Compound, Case, Functional, Remark, ΔE vs. 0.5 BaTiO3 (perovskite) + 0.5 BaSnO3 (perovskite) [meV per formula unit]
(001) superlattice composed of the perovskites BaTiO3 and BaSnO3, "1/1 cation-layer stacking, stress-free", HSE06 on r2SCAN+rVV10 geometries, not checked against measurements, -4.8